First-principles data

Calculations on HfSiC2 (R3m) with GGA-PBEsol yield a ρ_calc of 7.339 g/cm^3, a mean nearest-neighbour distance of 1.965 Å, a unit-cell parameter a of 3.288 Å, a c-axis length of 16.72 Å and an average Hf-site bond length (4 nearest neighbors) of 2.128 Å. With GGA-PBEsol, we obtain for SrZn2N2 (P-3m1, No. 164) a ρ_calc of 6.175 g/cm^3, a mean nearest-neighbour distance of 2.220 Å, a unit-cell parameter a of 3.513 Å, a c-axis length of 6.199 Å and an average N-site bond length (4 nearest neighbors) of 2.133 Å.